Calculated properties

[DFT (PBEsol)] Nb₇Rh₆ (R-3m, no. 166): density of states within about 0.4 eV of the Fermi energy = 0.882 states/eV per atom
[HSE06 hybrid DFT] Nb₂Mo₅W₅ (P2/c, no. 13), -0.5% biaxial strain in the (001) plane: density of states within about 0.4 eV of the Fermi energy = 0.367 states/eV per atom, energy relative to the unstrained structure = 1.529 meV atom⁻¹, mean in-plane stress σ∥ (positive = tensile) = -2.999 GPa